With r²SCAN+rVV10 with HSE06 band edges, we obtain for the cubic Pt(111)/cubic GaSb(111)A interface, fit 3 (remark: this method failed a lab check: a barrier's change between two metals on one substrate) an E_c − E_F at the interface of 0.504 eV and an E_F − E_v at the interface of 0.111 eV.
Calculations on I41/amd Mo2N(001) on Fm-3m MgO(100), fit 2 with r²SCAN+rVV10 with HSE06 band edges (remark: this method failed a lab check: a barrier's change between two metals on one substrate) yield an E_c − E_F at the interface of 2.84 eV and an E_F − E_v at the interface of 3.85 eV.
Calculations on ZrC on BeTe(001) with r²SCAN with HSE06 band edges (remark: this method failed a lab check: a barrier's change between two contacts on one III–V crystal; this method failed a lab check: a barrier's change between two nitrides or other such compounds on Si or Ge) yield an E_c − E_F at the interface of 1.73 eV and an E_F − E_v at the interface of 0.675 eV.
Calculations on the tetragonal TiAl3(101)/monoclinic ZrO2(11-1) interface with r²SCAN+rVV10 with HSE06 band edges (remark: this method failed a lab check: a barrier's change between two metals on one substrate) yield an E_c − E_F at the interface of 1.14 eV and an E_F − E_v at the interface of 4.06 eV.
Calculations on the cubic Ir(111)/trigonal PtS2(0001) interface with r²SCAN+rVV10 with HSE06 band edges (remark: this method failed a lab check: a barrier's change between two metals on one substrate) yield an E_c − E_F at the interface of 0.660 eV and an E_F − E_v at the interface of 0.540 eV.
With r²SCAN+rVV10 with HSE06 band edges, we obtain for the cubic NdMg2(111)/hexagonal AlN(0001)A interface (remark: this method failed a lab check: a barrier's change between two metals on one substrate; 4f levels left out) an E_c − E_F at the interface of 3.07 eV and an E_F − E_v at the interface of 2.58 eV.
With r²SCAN+rVV10 with HSE06 band edges, we obtain for the cubic Pt(100)/trigonal La2O2Se(01-11) interface (remark: this method failed a lab check: a barrier's change between two metals on one substrate) an E_c − E_F at the interface of 2.04 eV and an E_F − E_v at the interface of 1.22 eV.
With r²SCAN+rVV10 with HSE06 band edges, we obtain for Mg(0001) on YF3(111) (β-YF3 structure) an E_c − E_F at the interface of 2.94 eV.
With r²SCAN+rVV10 with HSE06 band edges, we obtain for the cubic Cu(111)/tetragonal ZnSb2O6(100) interface (remark: this method failed a lab check: a barrier's change between two metals on one substrate) an E_c − E_F at the interface of -0.274 eV and an E_F − E_v at the interface of 3.09 eV.
Calculations on the orthorhombic Ru4Si3(001)/tetragonal Th2N2Te(102) interface with r²SCAN+rVV10 with HSE06 band edges (remark: this method failed a lab check: a barrier's change between two metals on one substrate) yield an E_c − E_F at the interface of 1.36 eV and an E_F − E_v at the interface of 0.690 eV.
Calculations on the tetragonal HfSiS(001)/cubic LiCl(100) interface with r²SCAN+rVV10 with HSE06 band edges (remark: this method failed a lab check: a barrier's change between two metals on one substrate) yield an E_c − E_F at the interface of 4.11 eV and an E_F − E_v at the interface of 3.78 eV.
With r²SCAN+rVV10 with HSE06 band edges, we obtain for the hexagonal Tl(10-11)/rhombohedral CdCl2(0001) interface (remark: this method failed a lab check: a barrier's change between two metals on one substrate) an E_c − E_F at the interface of 0.157 eV and an E_F − E_v at the interface of 4.70 eV.